First-principles data

Within HSE06, silicon-doped Hf₀.₅Zr₀.₅O₂ in the polar Pca2_1 phase, Si on 6.25% of cation sites (zero pressure, one Hf₁₅Zr₁₅Si₂O₆₄ SQS) (remark: the polar phase is strongly distorted; the cell is held, and may deform if free) is found to have a mean static permittivity (at fixed strain) of 25.2, a static permittivity along the long axis a (at fixed strain) of 19.0, a static permittivity along b (at fixed strain) of 27.2 and a static permittivity along the polar axis c (at fixed strain) of 29.4.
monoclinic P21/c ZrO₂ with 6.25% cation-site Sc doping and 1.56% of O sites vacant for charge compensation (on a (111) polar-phase template at +3% epitaxial strain, in its own energetically favored orientation, one Zr₃₀Sc₂O₆₃ quasirandom configuration) was studied in r2SCAN (remark: not checked against measurements), where its mean static permittivity (at fixed strain) equals 21.5, its static permittivity normal to the film (at fixed strain, with its long axis at about 55° to the film's normal, its twofold axis at about 55° to the film's normal and the normal within its obtuse angle) equals 21.7, its mean optical permittivity equals 4.92, its lowest principal static permittivity (at fixed strain) equals 17.7, its middle principal static permittivity (at fixed strain) equals 22.4 and its highest principal static permittivity (at fixed strain) equals 24.3.
monoclinic (P21/c) HfO2 with La on 6.25% of the cation sites and F on 3.12% of the anion sites (stress-free, one quasi-random Hf30La2O62F2 cell) was studied in r2SCAN, where its mean static permittivity (at fixed strain) equals 18.7, its lowest principal static permittivity (at fixed strain) equals 15.6, its middle principal static permittivity (at fixed strain) equals 19.2 and its highest principal static permittivity (at fixed strain) equals 21.2.
Within PBEsol, an anatase cell of 16 TiO₂ units with 1 N and 1 F occupying O positions (lowest arrangement found, stress-free, space group Pmm2, the ideal anatase cell's axes a ≤ b, single domain at 0 K and fixed strain) (remark: the same calculation in r2SCAN+rVV10 missed its lab check) is found to have a mean static permittivity of 50.7, a static permittivity along a of 59.3, a static permittivity along b of 63.9 and a static permittivity along c of 28.7.